DFT results

Within HSE06, Au$_{2}$C$_{3}$SeS$_{2}$ (P-1) (remark: doubtful: it includes the strain energy of another functional's geometry) is found to have an E$_{mix}$ (ref. Au$_{2}$C$_{3}$S$_{3}$ and Au$_{2}$C$_{3}$Se$_{3}$, both P-1) of 1.071 meV/atom.